* IrLiSe2 (space group R-3m, #166), ε_biax = +3% in the (11-20) plane, all other strains zero: PET-OMAD-S (machine-learned potential) total energy per atom referenced to zero strain 11.42 meV atom⁻¹, mean in-plane normal stress in the tension-positive convention 3.301 GPa
* Al3CoNiRu (space group P4mm, #99), +2% (001) biaxial strain: PET-OMat-S (machine-learned potential) total energy per atom referenced to zero strain 8.823 meV atom⁻¹, mean in-plane normal stress in the tension-positive convention 5.636 GPa
* 2H-tungsten diselenide (space group P63/mmc, #194), uniaxial strain ε = +0.5% along [11-20]: rev-vdW-DF2 total energy per atom referenced to zero strain 0.178 meV atom⁻¹, uniaxial stress (tension positive) 0.890 GPa
* Ge2HfNi2Pd (space group P4mm, #99), +1% (001) biaxial strain: PET-OMat-S (machine-learned potential) total energy per atom referenced to zero strain 1.247 meV atom⁻¹, mean in-plane normal stress in the tension-positive convention 1.409 GPa
* As2AuCs4Cu (space group C2/m, #12), uniaxial strain ε = +1.5% along [100]: PBEsol total energy per atom referenced to zero strain 0.420 meV atom⁻¹, uniaxial stress (tension positive) 0.266 GPa
* SrSi2-type barium disilicide, -1% (111) biaxial strain: MACE-MPA-0 (machine-learned potential) total energy per atom referenced to zero strain 1.802 meV atom⁻¹, mean in-plane normal stress in the tension-positive convention -1.157 GPa
* ordered Cs0.5K0.5InO (space group Cm, #8), shear strain of +2.4% between the [001] and [010] directions: r²SCAN total energy per atom referenced to zero strain 0.811 meV atom⁻¹, shearing stress (τ) 0.418 GPa
* yuanjiangite (AuSn), +2.4% (0001) biaxial strain: r2SCAN+D3(BJ) (remark: doubtful) total energy per atom referenced to zero strain 13.60 meV atom⁻¹
* Al2GaIn3N6 (space group P3m1, #156), -2.4% (0001) biaxial strain: PBEsol total energy per atom referenced to zero strain 15.21 meV atom⁻¹, mean in-plane normal stress in the tension-positive convention -8.046 GPa
* ordered Rb0.5K0.5LiSe (space group P4mm, #99), -1.5% (110) biaxial strain: r2SCAN+D3(BJ) total energy per atom referenced to zero strain 2.297 meV atom⁻¹, mean in-plane normal stress in the tension-positive convention -1.026 GPa
* ordered HgSe0.5Te0.5 (space group R3m, #160), ε_biax = +4.5% in the (11-20) plane, all other strains zero: PBEsol total energy per atom referenced to zero strain 36.90 meV atom⁻¹, mean in-plane normal stress in the tension-positive convention 3.749 GPa
* CuGaMg4 (space group I422, #97), -3% (100) biaxial strain: HSE03 (remark: doubtful) total energy per atom referenced to zero strain 2.474 meV atom⁻¹
* ordered BaSe0.25Te0.75 (space group Cmmm, #65), +1.6% (001) biaxial strain: SevenNet-0 (machine-learned potential) total energy per atom referenced to zero strain 1.153 meV atom⁻¹, mean in-plane normal stress in the tension-positive convention 0.270 GPa
* ScNbO4 (space group Cmc21), +0.8% biaxial strain in the (001) plane: PET-MAD-S 1.6 (machine-learned potential) total energy per atom referenced to zero strain 1.502 meV atom⁻¹, mean in-plane normal stress in the tension-positive convention 2.275 GPa
* LaOPZn (space group R-3m, #166), uniaxial strain ε = -4.5% along [11-20]: MACE-MPA-0 (machine-learned potential) total energy per atom referenced to zero strain 15.36 meV atom⁻¹, uniaxial stress (tension positive) -5.899 GPa
* H2HfSe (space group R3m, #160), -0.75% (0001) biaxial strain: rev-vdW-DF2 total energy per atom referenced to zero strain 1.304 meV atom⁻¹, mean in-plane normal stress in the tension-positive convention -2.423 GPa
* HfZrV10 (space group C2/m), -1.6% biaxial strain in the (001) plane: MACE-MPA-0 (machine-learned potential) total energy per atom referenced to zero strain 3.521 meV atom⁻¹, mean in-plane normal stress in the tension-positive convention -2.366 GPa
* ordered In0.2Al0.8Sb0.2As0.8 (space group Imm2, #44), +1% (001) biaxial strain: r²SCAN total energy per atom referenced to zero strain 1.592 meV atom⁻¹, mean in-plane normal stress in the tension-positive convention 1.002 GPa
* CaMgS2 (space group P4/mmm), +3.6% biaxial strain in the (001) plane: r²SCAN total energy per atom referenced to zero strain 22.93 meV atom⁻¹, mean in-plane normal stress in the tension-positive convention 4.600 GPa
* Al2N3Sc (space group I-4m2, #119), +2% strain along the [001] axis, no transverse cell relaxation: PBEsol total energy per atom referenced to zero strain 3.480 meV atom⁻¹, uniaxial stress (tension positive) 4.878 GPa
* ordered PbS0.25Se0.5Te0.25 (space group P2/m, #10), +1.6% (001) biaxial strain: PBEsol total energy per atom referenced to zero strain 2.886 meV atom⁻¹, mean in-plane normal stress in the tension-positive convention 1.011 GPa
* tin(II) chloride (space group C2/m, #12), +1.2% (100) biaxial strain: rVV10 total energy per atom referenced to zero strain 0.592 meV atom⁻¹, mean in-plane normal stress in the tension-positive convention 0.296 GPa
* In2S4Te (space group C2/m, #12), -2.25% (001) biaxial strain: MACE-MPA-0+D3(BJ) (machine-learned potential) total energy per atom referenced to zero strain 4.664 meV atom⁻¹, mean in-plane normal stress in the tension-positive convention -1.277 GPa
* wurtzite zinc(II) selenide (space group P63mc, #186), +1% (11-20) biaxial strain: PBEsol total energy per atom referenced to zero strain 1.452 meV atom⁻¹, mean in-plane normal stress in the tension-positive convention 1.155 GPa
* CGeSi (space group P3m1, #156), uniaxial strain ε = -2% along [0001]: HSE06 (remark: doubtful) total energy per atom referenced to zero strain 5.767 meV atom⁻¹
* CdInPSe (space group R3m, #160), uniaxial strain ε = -1.5% along [0001]: r²SCAN total energy per atom referenced to zero strain 1.783 meV atom⁻¹, uniaxial stress (tension positive) -1.288 GPa
* Pb2CdSn2S5 (space group R-3m), +0.75% biaxial strain in the (0001) plane: r²SCAN total energy per atom referenced to zero strain 0.784 meV atom⁻¹, mean in-plane normal stress in the tension-positive convention 0.679 GPa
* γ-TeO2 (space group P212121), -2.4% uniaxial strain along [100]: AM05 total energy per atom referenced to zero strain 1.732 meV atom⁻¹, uniaxial stress (tension positive) -1.145 GPa
* ordered InSbS1.5Se1.5 (space group R3m, #160), -1% (0001) biaxial strain: r2SCAN+D3(BJ) total energy per atom referenced to zero strain 1.829 meV atom⁻¹, mean in-plane normal stress in the tension-positive convention -1.192 GPa
* zinc metagermanate (space group Amm2, #38), +3% strain along the [010] axis, no transverse cell relaxation: LDA total energy per atom referenced to zero strain 10.02 meV atom⁻¹, uniaxial stress (tension positive) 7.711 GPa
* LaInF6 (space group Fm-3m), -1% biaxial strain in the (001) plane: r²SCAN total energy per atom referenced to zero strain 2.827 meV atom⁻¹, mean in-plane normal stress in the tension-positive convention -2.178 GPa
* ordered Cd0.5Hg0.5Se (space group Cm, #8), -1.5% (001) biaxial strain: PBEsol total energy per atom referenced to zero strain 2.329 meV atom⁻¹, mean in-plane normal stress in the tension-positive convention -0.888 GPa